Q: What does DFT (LDA) give for polar orthorhombic (Pca21) HfO2 with Al on 6.25% of the cation sites and H on 3.12% of the anion sites (stress-free, one quasi-random Hf30Al2O62H2 cell) (remark: not checked against measurements)?
A: The a lattice parameter is 5.179 Å, the b-axis lattice parameter is 4.950 Å and the unit-cell dimension along the c axis is 4.960 Å.